Simulation summary

Formula, Space group, System, Method, Remark, Result
W6V7(10-11) surface, R-3m, slab thickness = 12.6 Å, SG4, -, workfunction 4.2 eV
ordered In0.5Ga0.5As0.5Sb0.5(110) surface, P4mm, slab thickness = 10.8 Å, hybrid DFT (HSE06), doubtful: it includes the strain energy of another functional's geometry, surface energy per unit area 0.2 J m⁻²
ordered FeGa0.25Al0.75, Pmmm, -, PBEsol+DMFT, -, largest local d moment surviving at long times in the paramagnet 0.745 μB; largest equal-time local magnetic moment of any d shell 1.800 μB
Zn2IrTi(001) surface, P2_1/m, slab thickness = 10.0 Å, DFT (PBEsol), -, average DOS within approximately ±0.2 eV of the Fermi level 0.476 states/eV per atom
ordered Mo0.25W0.75Te2, Pm, -, PET-MAD-S 1.6 (machine-learned potential), doubtful: it includes the strain energy of another functional's geometry, formation energy from the elements -0.2 eV/atom
La2Sn5, P2/m, -, vdW-DF2, -, average DOS within approximately ±0.4 eV of the Fermi level 0.513 states/eV per atom
Ni5Pd2, R-3m, "Co_{Ni} (site 1 of 3), dopant: Co, 20%", DFT (r2SCAN), -, average DOS within approximately ±0.4 eV of the Fermi level 1.080 states/eV per atom; spin polarisation of the electronic states near the Fermi level -71.07 %; net spin magnetic moment per cell 5.399 μB; max. atomic spin moment ms 2.017 μB
AgAu2Nb, R3m, -, DFT (PBEsol), -, calculated Eg 0.0 eV
V3Mg2O8(100) surface, C2/m, slab thickness = 4.9 Å, hybrid DFT (HSE06), -, E_vac − E_VBM 4.3 eV
Ti3Sc(001) surface, Pmmn, slab thickness = 20.9 Å, hybrid DFT (HSE06), -, workfunction 3.4 eV
Tl3CO3F, P6_3/m, "Hg_{Tl}, site fraction 1/12", DD-r2SCANH, -, calculated maximum gap around the Fermi energy 2.356 eV; calculated HOMO-LUMO gap 0.000 eV
HfPt8, I4/mmm, -, hybrid DFT (HSE06), doubtful: it includes the strain energy of another functional's geometry, formation energy from the elements -0.6 eV/atom